Within harmonic transition-state theory on rev-vdW-DF2, the surface reaction CHCCCH_ads → CHCCC_ads + H_ads on single-crystal Ru(10-15) (remark: this method missed its lab check on barriers) is found to have a lg(k_fwd/s⁻¹) at 200 °C of 6.5, a lg(k_fwd/s⁻¹) at 300 °C of 7.8, a lg(k_fwd/s⁻¹) at 400 °C of 8.7, a 300 °C reverse rate constant per site at unit coverages, log10(k/s⁻¹) of 5.9 and a base-10 logarithm of the reactive sticking coefficient at 300 °C of 0.0. Within harmonic transition-state theory on RPBE//rev-vdW-DF2, the reaction Mo(N(CH3)2)4* + O* → Mo(CH3NCH2)(N(CH3)2)3* + OH* on Mo(110) precovered with 9.1 O per nm² (lateral cell area: 1.75 nm²) (remark: may be too fast, as any rise to the separated fragments isn't counted) is found to have a log10 of the forward rate constant in s⁻¹ at 200 °C, per site at unit coverages of 0.1, a log10 of the forward rate constant in s⁻¹ at 300 °C, per site at unit coverages of 2.3 and a log10 of the forward rate constant in s⁻¹ at 400 °C, per site at unit coverages of 3.9.